{"formula": "Sb3GaSe2S2Te2", "sg": "Cm, No. 8", "xc": "r²SCAN+D3(BJ)", "bulk elastic modulus [GPa]": 29}
{"formula": "Sn2Se3 (tin sesquiselenide)", "sg": "R-3m, No. 166", "xc": "rVV10", "bulk elastic modulus [GPa]": 40}
{"formula": "V3C2", "sg": "R-3c", "xc": "DFT-PBEsol", "bulk elastic modulus [GPa]": 278}
{"formula": "CsNaLiP", "sg": "R3m, No. 160", "xc": "DFT-PBEsol", "bulk elastic modulus [GPa]": 15}